{"compound": "In-Ga-Zn oxide (amorphous, 1:2:1 metal atomic ratio)", "system": "O atom (bonded to 1 In and 2 Ga; 2.57 Å from the defect) at an O vacancy holding one H (charge +1; as H on metal; the missing O was bonded to 1 In and 2 Ga; nearest metals Ga at 1.7 Å, In at 2.7 Å, Ga at 2.9 Å, Ga at 3.0 Å and Zn at 3.1 Å)", "method": "DFT (r2SCAN)", "remark": "not checked against measurements; a learned potential made the glass; without the cell's charged background, about 0.2 eV higher per unit of positive charge; with the core hole its sign may differ", "initial-state oxygen 1s core-electron binding energy minus its mean value in the film without defects [eV]": -0.10, "change in the atom's initial-state O 1s binding energy on introducing the defect [eV]": 0.30}
{"compound": "amorphous In-Ga oxide (In:Ga = 3:1)", "system": "O atom (bonded to 3 In and 1 Ga; 3.88 Å from the defect) at an O vacancy holding two H (charge 0; as two H on metals; the missing O was bonded to 4 In; nearest metals In at 2.2 Å, In at 2.2 Å, In at 2.2 Å, In at 2.4 Å and In at 3.7 Å)", "method": "DFT (r2SCAN)", "remark": "not checked against measurements; a learned potential made the glass; with the core hole its sign may differ", "initial-state oxygen 1s core-electron binding energy minus its mean value in the film without defects [eV]": 0.50, "change in the atom's initial-state O 1s binding energy on introducing the defect [eV]": 0.03}
{"compound": "In2O3 with an amorphous structure", "system": "O atom (bonded to 4 In; 2.83 Å from the defect) at an O vacancy holding one H (charge +1; as H on metal; the missing O was bonded to 4 In; nearest metals In at 2.1 Å, In at 2.1 Å, In at 2.4 Å, In at 2.5 Å and In at 3.5 Å)", "method": "DFT (r2SCAN)", "remark": "not checked against measurements; a learned potential made the glass; without the cell's charged background, about 0.2 eV higher per unit of positive charge; with the core hole its sign may differ", "initial-state oxygen 1s core-electron binding energy minus its mean value in the film without defects [eV]": -0.13, "change in the atom's initial-state O 1s binding energy on introducing the defect [eV]": 0.09}
{"compound": "In-Ga-Zn oxide (amorphous, 2:3:1 metal atomic ratio)", "system": "O atom (bonded to 1 In and 2 Ga; 2.78 Å from the defect) at interstitial H (charge +1; as a hydroxyl; nearest metals Ga at 2.4 Å, Ga at 2.5 Å, Ga at 2.6 Å, In at 2.8 Å and Zn at 2.8 Å)", "method": "DFT (r2SCAN)", "remark": "not checked against measurements; a learned potential made the glass; without the cell's charged background, about 0.2 eV higher per unit of positive charge; with the core hole its sign may differ", "initial-state oxygen 1s core-electron binding energy minus its mean value in the film without defects [eV]": -0.34, "change in the atom's initial-state O 1s binding energy on introducing the defect [eV]": 0.04}
{"compound": "a-GaZnO (Ga:Zn = 5:1)", "system": "O atom (bonded to 4 Ga; 2.91 Å from the defect) at an O vacancy holding one H (charge +1; as H on metal; the missing O was bonded to 3 Ga; nearest metals Ga at 1.7 Å, Ga at 2.7 Å, Ga at 2.8 Å, Ga at 3.1 Å and Ga at 3.4 Å)", "method": "DFT (r2SCAN)", "remark": "not checked against measurements; a learned potential made the glass; without the cell's charged background, about 0.2 eV higher per unit of positive charge; with the core hole its sign may differ", "initial-state oxygen 1s core-electron binding energy minus its mean value in the film without defects [eV]": 0.53, "change in the atom's initial-state O 1s binding energy on introducing the defect [eV]": -0.32}
{"compound": "a-InZnO (In:Zn = 1:3)", "system": "O atom (bonded to 1 In and 3 Zn; 3.24 Å from the defect) at an O vacancy (charge 0; the missing O was bonded to 4 Zn; nearest metals Zn at 1.6 Å, Zn at 1.8 Å, Zn at 1.9 Å, Zn at 2.1 Å and Zn at 3.5 Å)", "method": "DFT (r2SCAN)", "remark": "not checked against measurements; a learned potential made the glass; with the core hole its sign may differ", "initial-state oxygen 1s core-electron binding energy minus its mean value in the film without defects [eV]": -0.14, "change in the atom's initial-state O 1s binding energy on introducing the defect [eV]": -0.01}
{"compound": "In-Ga-Zn oxide (amorphous, 1:1:2 metal atomic ratio)", "system": "O atom (bonded to 1 Ga and 2 Zn; to 1 In, 1 Ga and 2 Zn without the defect; 2.88 Å from the defect) at an O vacancy with one H 4.3 Å away (charge -1; as H on metal; the missing O was bonded to 2 In and 2 Zn; the metals nearest to the vacant site are In at 1.7 Å, Zn at 1.9 Å, Zn at 2.0 Å, Zn at 2.6 Å and Zn at 3.3 Å)", "method": "DFT (r2SCAN)", "remark": "not checked against measurements; a learned potential made the glass; it may ionize in a larger cell; metals trap two of the electrons, and in HSE06 such forms are almost never as stable as charge +1; includes a lasting rearrangement of the glass; without the cell's charged background, about 0.2 eV higher per unit of positive charge; with the core hole its sign may differ", "initial-state oxygen 1s core-electron binding energy minus its mean value in the film without defects [eV]": -0.12, "change in the atom's initial-state O 1s binding energy on introducing the defect [eV]": -0.35}
{"compound": "a-GaZnO (Ga:Zn = 1:5)", "system": "O atom (bonded to 1 Ga and 3 Zn; 2.86 Å from the defect) at an O vacancy holding one H (charge +1; as H on metal; the missing O was bonded to 4 Zn; nearest metals Zn at 1.8 Å, Zn at 1.9 Å, Zn at 2.6 Å, Zn at 2.7 Å and Zn at 3.1 Å)", "method": "DFT (r2SCAN)", "remark": "not checked against measurements; a learned potential made the glass; without the cell's charged background, about 0.2 eV higher per unit of positive charge; with the core hole its sign may differ", "initial-state oxygen 1s core-electron binding energy minus its mean value in the film without defects [eV]": 0.18, "change in the atom's initial-state O 1s binding energy on introducing the defect [eV]": 0.16}
{"compound": "amorphous In-Ga oxide (In:Ga = 1:1)", "system": "O atom (bonded to 1 In and 2 Ga; 3.32 Å from the defect) at an O vacancy (charge +2; the missing O was bonded to 2 In and 1 Ga; nearest metals In at 2.3 Å, In at 2.4 Å, Ga at 3.3 Å, In at 3.4 Å and In at 3.6 Å)", "method": "DFT (r2SCAN)", "remark": "not checked against measurements; a learned potential made the glass; without the cell's charged background, about 0.2 eV higher per unit of positive charge; with the core hole its sign may differ", "initial-state oxygen 1s core-electron binding energy minus its mean value in the film without defects [eV]": 0.60, "change in the atom's initial-state O 1s binding energy on introducing the defect [eV]": 0.24}
{"compound": "a-GaZnO (Ga:Zn = 2:1)", "system": "O atom (bonded to 3 Ga; 3.33 Å from the defect) at an O vacancy (charge +2; the missing O was bonded to 2 Ga and 1 Zn; nearest metals Ga at 1.9 Å, Ga at 2.1 Å, Zn at 2.5 Å, Ga at 3.4 Å and Ga at 3.5 Å)", "method": "DFT (r2SCAN)", "remark": "not checked against measurements; a learned potential made the glass; without the cell's charged background, about 0.2 eV higher per unit of positive charge; with the core hole its sign may differ", "initial-state oxygen 1s core-electron binding energy minus its mean value in the film without defects [eV]": 0.08, "change in the atom's initial-state O 1s binding energy on introducing the defect [eV]": -0.33}
{"compound": "a-InZnO (In:Zn = 2:1)", "system": "O atom (of a hydroxyl; neighbours Zn at 1.98 Å (which has 4 O), In at 2.21 Å (3 O); H at 0.980 Å; 0.98 Å from the defect) at interstitial H (charge -1; as a hydroxyl; nearest metals Zn at 2.4 Å, In at 2.5 Å, Zn at 2.6 Å, In at 2.8 Å and In at 3.1 Å)", "method": "DFT (r2SCAN)", "remark": "not checked against measurements; a learned potential made the glass; metals trap two of the electrons, and in HSE06 such forms are almost never as stable as charge +1; includes a lasting rearrangement of the glass; without the cell's charged background, about 0.2 eV higher per unit of positive charge; with the core hole its sign may differ", "initial-state oxygen 1s core-electron binding energy minus its mean value in the film without defects [eV]": 0.43, "change in the atom's initial-state O 1s binding energy on introducing the defect [eV]": 0.83}
{"compound": "a-InGaO (In:Ga = 1:2)", "system": "O atom (bonded to 3 Ga; 2.35 Å from the defect) at an O vacancy (charge 0; the missing O was bonded to 2 Ga; nearest metals Ga at 1.6 Å, Ga at 1.7 Å, Ga at 2.6 Å, In at 3.3 Å and In at 3.5 Å)", "method": "DFT (r2SCAN)", "remark": "not checked against measurements; a learned potential made the glass; with the core hole its sign may differ", "initial-state oxygen 1s core-electron binding energy minus its mean value in the film without defects [eV]": -0.12, "change in the atom's initial-state O 1s binding energy on introducing the defect [eV]": 0.07}
{"compound": "a-InGaO (In:Ga = 1:5)", "system": "O atom (bonded to 2 In and 1 Ga; to 1 In and 2 Ga without the defect; 2.95 Å from the defect) at an O vacancy (charge 0; the missing O was bonded to 1 In and 2 Ga; nearest metals Ga at 1.4 Å, In at 2.0 Å, Ga at 2.7 Å, Ga at 2.9 Å and Ga at 3.3 Å)", "method": "DFT (r2SCAN)", "remark": "not checked against measurements; a learned potential made the glass; with the core hole its sign may differ", "initial-state oxygen 1s core-electron binding energy minus its mean value in the film without defects [eV]": -0.06, "change in the atom's initial-state O 1s binding energy on introducing the defect [eV]": 0.41}
{"compound": "In-Ga-Zn oxide (amorphous, 2:1:3 metal atomic ratio)", "system": "O atom (bonded to 2 In and 2 Zn; 2.66 Å from the defect) at an O vacancy holding two H (charge 0; as two H on metals; the missing O was bonded to 3 In and 1 Zn; nearest metals In at 2.0 Å, Zn at 2.3 Å, In at 2.5 Å, In at 2.5 Å and Zn at 2.6 Å)", "method": "DFT (r2SCAN)", "remark": "not checked against measurements; a learned potential made the glass; with the core hole its sign may differ", "initial-state oxygen 1s core-electron binding energy minus its mean value in the film without defects [eV]": 0.13, "change in the atom's initial-state O 1s binding energy on introducing the defect [eV]": 0.12}
{"compound": "In-Ga-Zn oxide (amorphous, 5:1:6 metal atomic ratio)", "system": "O atom (bonded to 3 In; 3.95 Å from the defect) at interstitial H (charge -1; as a hydroxyl; nearest metals Zn at 2.4 Å, Zn at 2.4 Å, In at 2.6 Å, In at 2.7 Å and Ga at 3.1 Å)", "method": "DFT (r2SCAN)", "remark": "not checked against measurements; a learned potential made the glass; it may ionize in a larger cell; metals trap two of the electrons, and in HSE06 such forms are almost never as stable as charge +1; without the cell's charged background, about 0.2 eV higher per unit of positive charge; with the core hole its sign may differ", "initial-state oxygen 1s core-electron binding energy minus its mean value in the film without defects [eV]": -0.59, "change in the atom's initial-state O 1s binding energy on introducing the defect [eV]": 0.08}
{"compound": "In-Ga-Zn oxide (amorphous, 1:3:6 metal atomic ratio)", "system": "O atom (bonded to 1 Ga and 2 Zn; 2.99 Å from the defect) at an O vacancy (charge 0; the missing O was bonded to 1 Ga and 3 Zn; nearest metals Ga at 1.6 Å, Zn at 1.6 Å, Zn at 2.1 Å, Zn at 2.4 Å and Ga at 3.4 Å)", "method": "DFT (r2SCAN)", "remark": "not checked against measurements; a learned potential made the glass; with the core hole its sign may differ", "initial-state oxygen 1s core-electron binding energy minus its mean value in the film without defects [eV]": -0.21, "change in the atom's initial-state O 1s binding energy on introducing the defect [eV]": -0.23}
{"compound": "amorphous In-Zn oxide (In:Zn = 5:1)", "system": "O atom (bonded to 4 In; 3.32 Å from the defect) at an O vacancy holding one H (charge +1; as H on metal; the missing O was bonded to 3 In; nearest metals In at 2.0 Å, In at 2.0 Å, In at 2.2 Å, Zn at 3.3 Å and In at 3.6 Å)", "method": "DFT (r2SCAN)", "remark": "not checked against measurements; a learned potential made the glass; without the cell's charged background, about 0.2 eV higher per unit of positive charge; with the core hole its sign may differ", "initial-state oxygen 1s core-electron binding energy minus its mean value in the film without defects [eV]": 0.26, "change in the atom's initial-state O 1s binding energy on introducing the defect [eV]": 0.06}
{"compound": "a-GaZnO (Ga:Zn = 1:2)", "system": "O atom (bonded to 2 Ga and 2 Zn; 3.05 Å from the defect) at an O vacancy (charge 0; the missing O was bonded to 1 Ga and 2 Zn; nearest metals Ga at 1.5 Å, Zn at 1.5 Å, Zn at 2.1 Å, Ga at 3.2 Å and Zn at 3.4 Å)", "method": "DFT (r2SCAN)", "remark": "not checked against measurements; a learned potential made the glass; with the core hole its sign may differ", "initial-state oxygen 1s core-electron binding energy minus its mean value in the film without defects [eV]": -0.17, "change in the atom's initial-state O 1s binding energy on introducing the defect [eV]": -0.23}
{"compound": "In-Ga-Zn oxide (amorphous, 5:1:3 metal atomic ratio)", "system": "O atom (bonded to 1 In, 1 Ga and 2 Zn; 3.71 Å from the defect) at an O vacancy (charge 0; the missing O was bonded to 3 In and 1 Zn; nearest metals Zn at 1.7 Å, In at 2.0 Å, In at 2.2 Å, In at 2.8 Å and Zn at 3.0 Å)", "method": "DFT (r2SCAN)", "remark": "not checked against measurements; a learned potential made the glass; it may ionize in a larger cell; with the core hole its sign may differ", "initial-state oxygen 1s core-electron binding energy minus its mean value in the film without defects [eV]": 0.25, "change in the atom's initial-state O 1s binding energy on introducing the defect [eV]": -0.08}
{"compound": "In-Ga-Zn oxide (amorphous, 3:2:1 metal atomic ratio)", "system": "O atom (bonded to 1 In, 1 Ga and 2 Zn; to 1 Ga and 2 Zn without the defect; 3.84 Å from the defect) at interstitial H (charge +1; as a hydroxyl; nearest metals Ga at 2.4 Å, Zn at 2.4 Å, Zn at 2.6 Å, In at 2.6 Å and In at 2.7 Å)", "method": "DFT (r2SCAN)", "remark": "not checked against measurements; a learned potential made the glass; without the cell's charged background, about 0.2 eV higher per unit of positive charge; with the core hole its sign may differ", "initial-state oxygen 1s core-electron binding energy minus its mean value in the film without defects [eV]": 0.28, "change in the atom's initial-state O 1s binding energy on introducing the defect [eV]": 0.26}
{"compound": "a-InGaO (In:Ga = 2:1)", "system": "O atom (bonded to 3 In and 1 Ga; 3.53 Å from the defect) at an O vacancy holding two H (charge +2; as one H on metal and a hydroxyl; the missing O was bonded to 1 In and 2 Ga; nearest metals Ga at 1.8 Å, Ga at 2.0 Å, In at 2.6 Å, In at 3.3 Å and In at 3.3 Å)", "method": "DFT (r2SCAN)", "remark": "not checked against measurements; a learned potential made the glass; includes a lasting rearrangement of the glass; without the cell's charged background, about 0.2 eV higher per unit of positive charge; with the core hole its sign may differ", "initial-state oxygen 1s core-electron binding energy minus its mean value in the film without defects [eV]": 0.09, "change in the atom's initial-state O 1s binding energy on introducing the defect [eV]": 0.09}
{"compound": "In-Ga-Zn oxide (amorphous, 2:1:2 metal atomic ratio)", "system": "O atom (of a hydroxyl; neighbours Zn at 1.96 Å (which has 4 O), Zn at 2.01 Å (4 O), In at 2.28 Å (6 O); H at 0.981 Å; 0.98 Å from the defect) at interstitial H (charge +1; as a hydroxyl; nearest metals Zn at 2.5 Å, Zn at 2.5 Å, Ga at 2.5 Å, In at 2.7 Å and In at 3.2 Å)", "method": "DFT (r2SCAN)", "remark": "not checked against measurements; a learned potential made the glass; without the cell's charged background, about 0.2 eV higher per unit of positive charge; with the core hole its sign may differ", "initial-state oxygen 1s core-electron binding energy minus its mean value in the film without defects [eV]": 1.10, "change in the atom's initial-state O 1s binding energy on introducing the defect [eV]": 1.84}
{"compound": "InGaZnO4 with an amorphous structure", "system": "O atom (bonded to 2 In and 2 Zn; 2.48 Å from the defect) at an O vacancy holding one H (charge -1; as H on metal; the missing O was bonded to 2 In and 1 Zn; nearest metals In at 1.8 Å, In at 1.9 Å, Zn at 2.2 Å, Ga at 2.8 Å and Ga at 3.0 Å)", "method": "DFT (r2SCAN)", "remark": "not checked against measurements; a learned potential made the glass; the structure isn't a minimum in HSE06; it may ionize in a larger cell; metals trap two of the electrons, and in HSE06 such forms are almost never as stable as charge +1; without the cell's charged background, about 0.2 eV higher per unit of positive charge; with the core hole its sign may differ", "initial-state oxygen 1s core-electron binding energy minus its mean value in the film without defects [eV]": -0.17, "change in the atom's initial-state O 1s binding energy on introducing the defect [eV]": 0.13}
{"compound": "amorphous In-Ga-Zn oxide (In:Ga:Zn = 2:1:1)", "system": "O atom (bonded to 1 In, 1 Ga and 2 Zn; 3.58 Å from the defect) at interstitial H (charge +1; as a hydroxyl; nearest metals Zn at 2.5 Å, In at 2.5 Å, Ga at 2.7 Å, In at 2.7 Å and In at 2.9 Å)", "method": "DFT (r2SCAN)", "remark": "not checked against measurements; a learned potential made the glass; includes a lasting rearrangement of the glass; without the cell's charged background, about 0.2 eV higher per unit of positive charge; with the core hole its sign may differ", "initial-state oxygen 1s core-electron binding energy minus its mean value in the film without defects [eV]": 0.37, "change in the atom's initial-state O 1s binding energy on introducing the defect [eV]": 0.21}